Relaxed structures from a DFT study of these cases:
- RuO4 adsorbed on a full inhibitor layer of 1-octanethiol (bound by OctSH → C8H17S* + ½ H2; 6.1 per nm²) on bare Cu(111)
- the reaction RuO4 → RuO3* + O* at a full inhibitor layer of 1-octanethiol (bound by OctSH → C8H17S* + ½ H2; 6.1 per nm²) on bare Cu(111)
- the reaction [C8H17S]* + RuO4 → [C8H17S]ORuO3* at a full inhibitor layer of 1-octanethiol (bound by OctSH → C8H17S* + ½ H2; 6.1 per nm²) on bare Cu(111)
- RuO4 adsorbed on a full inhibitor layer of 1-octanethiol (bound by OctSH → C8H17S* + ½ H2; 6.1 per nm²), less one molecule per cell, on bare Cu(111)
- the reaction RuO4 → RuO3* + O* at a full inhibitor layer of 1-octanethiol (bound by OctSH → C8H17S* + ½ H2; 6.1 per nm²), less one molecule per cell, on bare Cu(111)

They can include metastable forms and reference structures, such as a clean host or a free molecule. Learned potentials proposed many of the starting structures, and made any amorphous part.

A slab (C72Cu108H153O4RuS9), relaxed in r2SCAN+rVV10 with the first 54 atoms held:
347
Lattice="13.0813 0 0 -6.5407 11.3288 0 0 0 35" pbc="T T F"
Cu 2.907 0 6
Cu 7.267 0 6
Cu 11.628 0 6
Cu 0.727 1.259 6
Cu 5.087 1.259 6
Cu 9.448 1.259 6
Cu -1.454 2.518 6
Cu 2.907 2.518 6
Cu 7.267 2.518 6
Cu 0.727 3.776 6
Cu 5.087 3.776 6
Cu 9.448 3.776 6
Cu -1.454 5.035 6
Cu 2.907 5.035 6
Cu 7.267 5.035 6
Cu -3.634 6.294 6
Cu 0.727 6.294 6
Cu 5.087 6.294 6
Cu -1.454 7.553 6
Cu 2.907 7.553 6
Cu 7.267 7.553 6
Cu -3.634 8.811 6
Cu 0.727 8.811 6
Cu 5.087 8.811 6
Cu -5.814 10.07 6
Cu -1.453 10.07 6
Cu 2.907 10.07 6
Cu 1.454 0 8.055
Cu 5.814 0 8.055
Cu 10.174 0 8.055
Cu -0.727 1.259 8.055
Cu 3.634 1.259 8.055
Cu 7.994 1.259 8.055
Cu 1.454 2.518 8.055
Cu 5.814 2.518 8.055
Cu 10.174 2.518 8.055
Cu -0.727 3.776 8.055
Cu 3.634 3.776 8.055
Cu 7.994 3.776 8.055
Cu -2.907 5.035 8.055
Cu 1.454 5.035 8.055
Cu 5.814 5.035 8.055
Cu -0.727 6.294 8.055
Cu 3.634 6.294 8.055
Cu 7.994 6.294 8.055
Cu -2.907 7.553 8.055
Cu 1.454 7.553 8.055
Cu 5.814 7.553 8.055
Cu -5.087 8.811 8.055
Cu -0.727 8.811 8.055
Cu 3.634 8.811 8.055
Cu -2.907 10.07 8.055
Cu 1.454 10.07 8.055
Cu 5.814 10.07 8.055
Cu 10.879 1.248 10.118
Cu 2.174 1.25 10.114
Cu -0.011 2.49 10.103
Cu 4.377 2.517 10.107
Cu 8.693 2.492 10.094
Cu 6.547 3.745 10.129
Cu 2.192 3.767 10.098
Cu 10.911 3.756 10.078
Cu 0.014 5.04 10.083
Cu 4.35 5.022 10.123
Cu 8.711 5.045 10.086
Cu -2.188 6.304 10.113
Cu 2.19 6.294 10.121
Cu 6.528 6.287 10.091
Cu 0.002 7.528 10.088
Cu 4.351 7.53 10.116
Cu 8.715 7.539 10.101
Cu -2.201 8.815 10.099
Cu 2.176 8.794 10.118
Cu 6.513 8.817 10.117
Cu -4.375 10.066 10.11
Cu -0.006 10.07 10.081
Cu 4.354 10.07 10.089
Cu -2.182 11.309 10.115
Cu 2.178 11.316 10.11
Cu 6.538 11.3 10.123
Cu 6.509 1.251 10.156
Cu 9.476 3.794 12.006
Cu 0.762 1.231 12.149
Cu 2.912 2.596 12.121
Cu 0.787 3.732 12.09
Cu -1.464 5.105 12.097
Cu 7.249 5.132 12.143
Cu -1.421 7.534 12.131
Cu 7.224 7.539 12.094
Cu -3.61 8.792 12.128
Cu 0.725 8.807 12.097
Cu 2.885 10.1 12.139
Cu -3.627 11.243 12.136
Cu 0.742 11.264 12.135
Cu 5.035 11.296 12.139
Cu 5.019 1.244 12.218
Cu 9.409 1.221 12.179
Cu 11.598 2.411 12.234
Cu 5.109 3.746 12.169
Cu 2.922 5.055 12.183
Cu -3.606 6.306 12.205
Cu 5.103 6.331 12.163
Cu 0.731 6.361 12.172
Cu 2.9 7.518 12.217
Cu 5.055 8.814 12.154
Cu -1.424 10.083 12.156
Cu 7.255 10.054 12.226
Cu 7.209 2.412 12.27
O -0.708 3.825 13.187
O 7.992 3.846 13.357
O 10.074 2.281 13.679
S 3.317 1.331 13.892
S -4.988 8.734 13.906
S 12.789 0.462 13.978
S 5.106 5.07 14.006
S 1.596 5.362 13.996
S -1.456 8.77 13.98
S 3.57 8.897 13.953
S 7.027 0.781 14.133
S -3.152 5.58 14.538
Ru 9.215 3.502 14.8
H 0.637 9.498 14.931
H -0.863 5.058 14.983
H -1.02 2.501 15.069
H 6.984 6.008 15.236
H 0.386 7.76 15.155
C -0.09 8.741 15.213
H 5.565 9.513 15.159
H -3.461 9.99 15.248
H 9.137 1.001 15.348
C -0.317 1.715 15.342
H 4.906 2.422 15.319
H 5.178 7.783 15.336
H 0.691 2.141 15.355
H 6.901 4.24 15.353
C 6.318 5.156 15.4
C 4.768 8.795 15.372
C -4.492 9.672 15.414
H -5.142 10.55 15.436
C 8.214 0.444 15.515
C 4.223 1.583 15.473
C -1.617 5.619 15.538
H 3.368 5.558 15.537
C 2.371 5.992 15.518
H 2.471 7.077 15.455
H 1.939 10.715 15.471
H 4.825 0.682 15.599
H -1.338 6.669 15.559
O 8.824 3.267 16.432
H 11.368 0.707 16.623
C 12.42 1.013 16.647
H 2.496 1.056 16.648
H 2.826 2.785 16.593
H 1.211 4.514 16.565
H -3.967 7.941 16.552
C -4.628 8.806 16.646
C -0.717 9.012 16.572
H -1.165 10.013 16.553
H 13.005 0.089 16.724
C 3.302 1.798 16.658
H 7.099 1.816 16.724
C 5.575 5.229 16.72
C 1.543 5.549 16.708
H 4.93 6.112 16.748
H -1.558 8.326 16.723
H 7.434 8.409 16.709
C 4.065 9.1 16.684
H 3.711 10.134 16.666
C 7.536 0.82 16.823
H 4.904 4.363 16.789
H 0.632 6.15 16.753
H 3.171 8.473 16.781
H -2.115 4.013 16.86
C -1.832 5.063 16.94
H 6.705 0.136 17.013
H 9.278 5.825 17.162
H -0.872 5.084 17.463
H 1.075 9.582 17.639
H 9.335 1.462 17.812
C -2.885 5.786 17.756
H 0.666 7.889 17.785
C 0.233 8.893 17.757
C -0.399 1.855 17.893
H 0.633 2.229 17.872
H -1.044 2.737 17.894
H 7.19 4.406 17.894
C 6.489 5.247 17.942
H 7.105 6.156 17.924
H -2.57 6.825 17.912
H 5.385 7.889 17.896
C 4.948 8.895 17.915
C -4.303 9.586 17.917
H 5.79 9.595 17.887
H -3.27 9.954 17.87
H 4.56 0.669 17.977
C 8.474 0.82 18.024
C 4.098 1.664 17.954
H 4.936 2.374 17.95
H 3.132 4.951 18.018
C 2.302 5.663 18.02
H -4.938 10.481 17.965
H 2.763 6.656 18.097
H 2.322 11.14 18.197
H 9.769 4.064 18.975
H -0.952 10.159 19.032
H 7.402 2.325 19.124
C 9.864 5.151 19.102
C -0.486 9.166 19.073
H 0.043 0.207 19.209
H 11.433 0.667 19.18
H 2.44 1.142 19.222
C 12.452 1.075 19.182
C 3.278 1.851 19.222
H 2.83 2.853 19.23
H 5.08 4.282 19.249
H 0.971 4.429 19.181
C 5.683 5.2 19.237
C 1.437 5.421 19.246
H 4.96 6.025 19.247
H -3.845 7.891 19.166
H 3.322 8.39 19.233
H 7.559 8.385 19.22
H -1.315 8.453 19.178
C -4.496 8.771 19.19
C 4.172 9.084 19.213
H 3.734 10.088 19.226
C 7.773 1.305 19.286
H 0.607 6.139 19.261
H 8.871 5.498 19.394
H 6.886 0.685 19.468
H -1.297 4.998 20.123
H 1.191 9.846 20.243
C -2.277 5.468 20.263
H -2.092 6.551 20.289
H 0.929 8.116 20.311
C 0.407 9.081 20.303
C -0.424 1.909 20.439
H 9.481 1.995 20.408
H 0.582 2.348 20.424
H -1.125 2.755 20.429
H -3.196 9.969 20.417
H 4.562 0.648 20.453
C 8.662 1.271 20.521
C 4.111 1.649 20.481
H 4.956 2.35 20.478
H 7.248 4.434 20.498
H 3.022 4.771 20.546
C 6.524 5.258 20.504
C 2.234 5.533 20.538
H 7.12 6.18 20.501
H 5.48 7.91 20.463
C 5.004 8.899 20.475
C -4.216 9.564 20.457
H 5.822 9.63 20.484
H -4.884 10.435 20.497
H 9.143 0.286 20.591
H 2.76 6.497 20.551
H 10.07 3.949 21.607
C -2.883 5.04 21.598
C -0.368 9.241 21.605
H -0.902 10.201 21.596
H 0.091 0.272 21.736
H 11.468 0.681 21.748
C -0.607 1.119 21.728
H 9.187 5.456 21.671
H -3.697 7.888 21.704
H -1.146 8.468 21.659
C -4.383 8.745 21.729
C 4.181 9.047 21.749
H 3.679 10.022 21.744
H 2.498 1.082 21.786
C 7.908 1.537 21.816
C 3.326 1.803 21.774
H 7.444 2.532 21.778
H 2.86 2.797 21.805
H 5.125 4.271 21.812
H 0.852 4.448 21.775
C 5.709 5.201 21.788
C 1.387 5.407 21.792
H 4.971 6.013 21.794
H 0.61 6.182 21.782
H 3.376 8.302 21.751
H 7.686 8.321 21.758
H 7.076 0.824 21.898
H -1.081 5.047 22.772
C -2.087 5.468 22.824
H -1.957 6.558 22.801
H 1.075 8.226 22.83
C 0.507 9.164 22.849
H 1.254 9.965 22.815
H 4.661 0.621 22.968
C 4.183 1.607 23.018
C -0.394 1.957 22.982
H 9.603 2.155 22.983
H 5.006 2.332 23.009
H 0.621 2.371 22.966
H -1.073 2.817 22.954
H 7.315 4.483 23.019
C 6.573 5.289 23.04
H 7.151 6.221 23.01
H 5.52 7.948 23.018
C 5.001 8.913 23.024
C -4.139 9.553 22.996
H 5.786 9.678 23.027
H -3.129 9.978 22.96
H -4.826 10.408 23.009
H 9.265 0.443 23.062
C 8.785 1.429 23.054
H 2.956 4.722 23.09
C 2.199 5.514 23.075
H 2.763 6.455 23.062
C -2.742 5.058 24.136
C -0.29 9.252 24.143
H 10.25 3.971 24.21
H 9.332 5.473 24.222
H -1.016 8.437 24.213
H -0.848 10.191 24.2
H 0.073 0.325 24.336
H 11.454 0.788 24.328
C -0.608 1.178 24.272
C 3.397 1.73 24.315
C 5.775 5.221 24.335
C 1.352 5.442 24.338
H -3.619 7.893 24.288
H 3.4 8.252 24.335
H 7.757 8.34 24.347
C -4.31 8.74 24.271
C 4.162 9.035 24.289
H 3.641 9.995 24.324
H 2.6 0.983 24.361
C 8.02 1.633 24.354
H 7.557 2.623 24.388
H 2.928 2.714 24.4
H 5.222 4.28 24.407
H 0.799 4.5 24.388
H 5.046 6.033 24.392
H 0.618 6.253 24.365
H 7.22 0.893 24.453
H -2.163 5.401 24.997
H 0.359 9.198 25.02
H 8.671 1.54 25.226
H 4.037 1.591 25.189
H -0.44 1.803 25.151
H 6.425 5.292 25.21
H 1.967 5.517 25.238
H 4.775 8.957 25.189
H -4.119 9.342 25.162

A slab (C72Cu108H153S9), relaxed in r2SCAN+rVV10 with the first 54 atoms held:
342
Lattice="13.0813 0 0 -6.5407 11.3288 0 0 0 32.5" pbc="T T F"
Cu 2.907 0 6
Cu 7.267 0 6
Cu 11.628 0 6
Cu 0.727 1.259 6
Cu 5.087 1.259 6
Cu 9.448 1.259 6
Cu -1.454 2.518 6
Cu 2.907 2.518 6
Cu 7.267 2.518 6
Cu 0.727 3.776 6
Cu 5.087 3.776 6
Cu 9.448 3.776 6
Cu -1.454 5.035 6
Cu 2.907 5.035 6
Cu 7.267 5.035 6
Cu -3.634 6.294 6
Cu 0.727 6.294 6
Cu 5.087 6.294 6
Cu -1.454 7.553 6
Cu 2.907 7.553 6
Cu 7.267 7.553 6
Cu -3.634 8.811 6
Cu 0.727 8.811 6
Cu 5.087 8.811 6
Cu -5.814 10.07 6
Cu -1.453 10.07 6
Cu 2.907 10.07 6
Cu 1.454 0 8.056
Cu 5.814 0 8.056
Cu 10.174 0 8.056
Cu -0.727 1.259 8.056
Cu 3.634 1.259 8.056
Cu 7.994 1.259 8.056
Cu 1.454 2.518 8.056
Cu 5.814 2.518 8.056
Cu 10.174 2.518 8.056
Cu -0.727 3.776 8.056
Cu 3.634 3.776 8.056
Cu 7.994 3.776 8.056
Cu -2.907 5.035 8.056
Cu 1.454 5.035 8.056
Cu 5.814 5.035 8.056
Cu -0.727 6.294 8.056
Cu 3.634 6.294 8.056
Cu 7.994 6.294 8.056
Cu -2.907 7.553 8.056
Cu 1.454 7.553 8.056
Cu 5.814 7.553 8.056
Cu -5.087 8.811 8.056
Cu -0.727 8.811 8.056
Cu 3.634 8.811 8.056
Cu -2.907 10.07 8.056
Cu 1.454 10.07 8.056
Cu 5.814 10.07 8.056
Cu 2.168 1.244 10.126
Cu 10.871 1.239 10.113
Cu 6.524 1.256 10.134
Cu 0.003 2.497 10.093
Cu 4.354 2.514 10.087
Cu 8.722 2.528 10.103
Cu 2.174 3.763 10.087
Cu 6.542 3.76 10.094
Cu 10.896 3.753 10.091
Cu -0.016 5.027 10.125
Cu 4.35 5.028 10.119
Cu -2.187 6.289 10.11
Cu 2.176 6.297 10.094
Cu 6.533 6.283 10.078
Cu 0.004 7.533 10.09
Cu 4.357 7.54 10.095
Cu 8.728 7.52 10.106
Cu -2.179 8.802 10.113
Cu 2.165 8.805 10.134
Cu 6.524 8.807 10.115
Cu -4.367 10.061 10.105
Cu 0.001 10.073 10.09
Cu 4.355 10.081 10.099
Cu -2.182 11.305 10.101
Cu 2.176 11.314 10.095
Cu 6.537 11.295 10.133
Cu 8.709 5.023 10.155
Cu 11.628 2.493 12.113
Cu 2.9 2.591 12.125
Cu 7.284 2.586 12.145
Cu 0.691 3.707 12.131
Cu 5.095 3.72 12.122
Cu -1.466 4.995 12.146
Cu 2.934 5.045 12.115
Cu 0.724 6.328 12.148
Cu 5.084 6.361 12.141
Cu -1.427 7.474 12.136
Cu 7.24 7.515 12.083
Cu -3.559 8.79 12.118
Cu 0.718 8.804 12.15
Cu 5.08 8.843 12.132
Cu -1.421 10.111 12.149
Cu 2.898 10.118 12.15
Cu -3.612 11.261 12.14
Cu 0.734 11.282 12.137
Cu 11.568 0.034 12.183
Cu 0.753 1.25 12.158
Cu 5.083 1.259 12.156
Cu 9.421 1.274 12.162
Cu 9.495 3.74 12.202
Cu 7.268 5.05 12.162
Cu -3.618 6.31 12.219
Cu 2.9 7.522 12.156
Cu -5.801 10.05 12.209
S 3.505 1.325 13.887
S 7.805 1.258 13.916
S 1.488 5.05 13.854
S 5.705 5.046 13.889
S -4.899 8.74 13.895
S -0.88 8.801 13.933
S 3.605 8.808 13.928
S -0.265 0.506 14.011
S 9.894 5.024 14.08
H -0.898 4.625 14.779
H 1.002 9.761 15.111
H 9.66 2.092 15.206
H 5.285 2.238 15.234
H -1.157 2.43 15.213
C -1.722 5.189 15.214
H -1.443 6.248 15.195
H 5.345 7.762 15.224
H 0.98 7.996 15.24
H 5.554 9.526 15.154
H -3.206 9.876 15.16
H 9.568 0.314 15.258
C 8.988 1.239 15.335
H 0.609 2.297 15.336
H 2.992 6.27 15.261
C 4.83 8.722 15.318
C 0.363 8.895 15.303
H 5.147 0.484 15.412
C 4.579 1.418 15.386
C -0.331 1.738 15.386
H 7.436 4.344 15.401
H 3.264 4.523 15.366
C 6.715 5.165 15.429
C 2.497 5.3 15.374
H 7.273 6.105 15.37
C -4.258 9.66 15.361
H -4.818 10.598 15.389
H -3.834 7.916 16.51
H 7.425 0.542 16.629
H 2.935 0.846 16.644
C 8.188 1.33 16.624
C 3.727 1.603 16.63
H 7.639 2.28 16.634
H 3.218 2.574 16.584
H 10.621 3.703 16.584
H 5.248 4.162 16.632
H 1.091 4.269 16.615
C -2.008 4.701 16.629
C 5.818 5.098 16.65
C 1.621 5.228 16.608
H 5.079 5.905 16.612
H 0.847 6.004 16.56
C -4.439 8.82 16.607
C 4.103 8.869 16.641
C -0.368 9.001 16.628
H -0.968 9.919 16.634
H 0.235 0.133 16.68
H 11.613 0.523 16.743
C -0.47 0.973 16.694
H 3.324 8.102 16.717
H -1.085 8.174 16.712
H 7.599 8.49 16.677
H 3.574 9.829 16.652
H 9.258 5.777 16.903
H -1.04 4.579 17.129
C -2.892 5.616 17.457
H -2.41 6.599 17.537
H 5.564 7.826 17.838
H 1.155 8.068 17.838
C 0.557 8.988 17.84
H 5.789 9.565 17.797
H 1.275 9.815 17.775
H -3.026 9.923 17.814
H 9.547 0.245 17.895
H 5.048 0.524 17.938
C 9.036 1.216 17.884
C 4.546 1.5 17.911
H 9.831 1.973 17.871
H 0.803 2.218 17.904
H 5.352 2.245 17.903
H 7.368 4.383 17.949
H 3.193 4.591 17.926
C 6.622 5.186 17.938
C 2.421 5.368 17.895
H 7.193 6.124 17.941
H 2.962 6.322 17.894
C 5.024 8.781 17.855
C -4.062 9.569 17.88
C -0.211 1.797 17.951
H -0.897 2.649 17.995
H -4.684 10.468 17.966
H 9.573 4.046 18.806
C 9.845 5.11 18.858
H 1.02 4.319 19.145
C 1.562 5.274 19.148
H 0.791 6.056 19.127
H -3.556 7.86 19.086
C -4.23 8.722 19.136
C -0.223 9.084 19.145
H -0.804 10.016 19.15
H 0.336 0.128 19.195
H 7.405 0.617 19.155
H 2.896 0.927 19.168
C -0.361 0.975 19.224
C 8.21 1.364 19.154
C 3.708 1.665 19.173
H 7.708 2.341 19.151
H 3.219 2.649 19.163
H 5.193 4.18 19.195
C 5.776 5.108 19.202
H 8.94 5.624 19.185
H 5.042 5.922 19.203
H 3.475 8.143 19.203
H -0.964 8.274 19.18
H 7.833 8.312 19.161
C 4.26 8.909 19.166
H 3.73 9.87 19.182
H 11.715 0.536 19.254
H -1.297 4.722 19.783
C -2.204 5.31 19.965
H -1.885 6.362 19.976
H 9.52 0.239 20.433
H 5.01 0.528 20.447
C 9.036 1.224 20.423
C 4.522 1.512 20.45
H 9.856 1.954 20.405
H 3.141 4.604 20.443
C 2.374 5.387 20.43
H 2.925 6.337 20.431
H 5.666 7.838 20.393
H 1.231 8.1 20.389
C 5.133 8.797 20.408
C 0.644 9.027 20.394
C -3.967 9.493 20.421
H 5.908 9.573 20.384
H 1.377 9.844 20.372
H -2.953 9.912 20.395
C -0.123 1.779 20.494
H 0.89 2.201 20.472
H 5.341 2.243 20.454
H -0.809 2.637 20.515
H 7.346 4.357 20.464
C 6.611 5.172 20.473
H 7.2 6.099 20.47
H -4.647 10.354 20.469
C -2.804 4.959 21.328
H 10.027 3.89 21.353
H 9.321 5.485 21.432
H 7.407 0.665 21.715
H 2.889 0.922 21.721
C 8.227 1.396 21.7
C 3.703 1.658 21.724
H 7.745 2.383 21.698
H 3.216 2.643 21.736
H 0.983 4.337 21.677
C 1.528 5.289 21.688
H 0.76 6.074 21.67
H -3.438 7.808 21.652
H 3.562 8.137 21.723
H 7.938 8.22 21.695
H -0.911 8.294 21.685
C -4.136 8.655 21.68
C 4.34 8.911 21.704
C -0.167 9.103 21.68
H 3.803 9.867 21.717
H -0.745 10.037 21.691
H 0.389 0.115 21.756
H 11.769 0.535 21.786
C -0.303 0.967 21.769
H 5.216 4.182 21.782
C 5.807 5.106 21.762
H 5.078 5.926 21.785
H -0.976 4.772 22.444
C -1.93 5.296 22.527
H -1.685 6.366 22.503
H 9.889 1.967 22.932
H 5.738 7.845 22.936
H 1.279 8.102 22.911
C 0.68 9.02 22.942
H 5.963 9.58 22.942
H 1.402 9.845 22.948
H -2.905 9.884 22.939
H 9.538 0.256 22.958
H 5.026 0.509 22.962
C 9.064 1.244 22.962
C 4.534 1.489 22.989
C -0.077 1.78 23.036
H 0.94 2.188 23.021
H 5.346 2.225 22.99
H -0.751 2.644 23.029
H 7.416 4.352 22.968
H 3.082 4.597 23
C 6.69 5.173 23.002
C 2.329 5.393 22.978
H 7.286 6.093 22.966
H 2.896 6.331 22.975
C 5.196 8.797 22.958
C -3.913 9.453 22.958
H -4.604 10.305 22.968
H 10.307 3.88 23.94
C -2.586 4.954 23.858
H 9.534 5.46 23.967
C 8.261 1.421 24.242
C 1.464 5.318 24.228
H 0.723 6.122 24.241
H -3.4 7.789 24.246
H -0.859 8.214 24.241
C -4.096 8.631 24.224
C 4.386 8.896 24.244
C -0.149 9.047 24.218
H 7.454 0.686 24.3
H 2.93 0.857 24.303
C -0.293 0.98 24.313
C 3.717 1.614 24.267
H 7.804 2.414 24.286
H 3.233 2.593 24.332
H 0.92 4.371 24.273
C 5.909 5.117 24.307
H 3.642 8.098 24.304
H 7.972 8.223 24.284
H 3.847 9.846 24.297
H -0.731 9.97 24.293
H 0.379 0.117 24.359
H 11.765 0.599 24.366
H 5.341 4.186 24.387
H 5.194 5.942 24.373
H -1.954 5.244 24.701
H 8.885 1.304 25.131
H 2.065 5.402 25.137
H 5.024 8.827 25.128
H 0.478 8.975 25.109
H -3.923 9.228 25.122
H 4.34 1.492 25.156
H -0.114 1.586 25.203
H 6.57 5.179 25.174
